According to WC, MoPt intermetallic (P-6m2) (-3% (0001) biaxial strain, out-of-plane dimension fixed) has a DOS within ~0.2 eV of E<sub>F</sub> of 0.721 states/eV per atom, an average Fermi velocity of 6.048 10⁵ m/s, a strain-induced change in total energy of 65.97 meV atom⁻¹ and an average of the two in-plane principal stresses (tension taken as positive) of -24.05 GPa.
According to PET-OMAD-S (machine-learned potential), Mg<sub>4</sub>HfSiO<sub>8</sub> (C2/m) (under uniaxial strain of -2% in the [010] direction) has a cell volume per atom of 10.6 Å^3/atom.